Computed values

amorphous InGaZnO4, Zn atom (bonded to 4 O; 3.91 Å from the defect) at an O vacancy holding one H (charge -1; as H on metal; the missing O was bonded to 3 In and 1 Ga; nearest metals In at 1.6 Å, In at 1.8 Å, In at 2.2 Å, Zn at 3.5 Å and Ga at 3.6 Å)
functional: LAK on r2SCAN geometries
remark: such values missed their lab check; a learned potential made the glass; metals trap two of the electrons, and in HSE06 such forms are almost never as stable as charge +1
⁶⁷Zn NMR quadrupolar coupling parameter C_Q: 35.3 MHz